Simulation summary

With r2SCAN+rVV10, we obtain for Nb2CI2 (R-3m) a volume of 21 Å³ per atom.
Calculations on Cu2P2SeS (Cc) with r²SCAN yield a volume of 18 Å³ per atom.
Calculations on LuOsSi (Pnma) with r²SCAN yield a volume of 17 Å³ per atom.
With r²SCAN, we obtain for monoclinic lutetium oxyfluoride a volume of 13 Å³ per atom.